* rhombohedral Zn5Cd2S4Se3 [R3m, No. 160]: HSE06 crystal density 4.765 g cm⁻³, mean distance to the closest neighbouring atom 2.402 Å, unit-cell parameter a 3.998 Å, c 69.26 Å, Cd-site bond length averaged over the 4 nearest neighbours 2.570 Å
* Cr2Se3 [P-31c], +3% biaxial strain in the (0001) plane: PBEsol+DMFT long-time d-shell moment in the paramagnet (maximum over sites) 3.300 Bohr magnetons, largest instantaneous d-electron local moment 3.525 Bohr magnetons